First-principles data

Al₁₀Mn₃ in #194 / DFT-r2SCAN / RMS Fermi velocity vF,rms: 2.80 10⁵ m/s / Drude plasma frequency for E ∥ a: 2.23 eV / plasma frequency along the b axis: 2.23 eV / c-axis plasma energy ħω_p: 1.98 eV